## NbAg3 (space group Fm-3m)
DFT (PBEsol) results
density of states N(E) averaged over approximately E_F ± 0.4 eV: 0.511 states/eV per atom
Hill shear modulus: 38.56 GPa
E_VRH: 106.6 GPa
enthalpy of mixing ΔH_mix with respect to pure Im-3m niobium and Im-3m silver: 298.5 meV per atom
Hill-averaged Poisson ratio: 0.382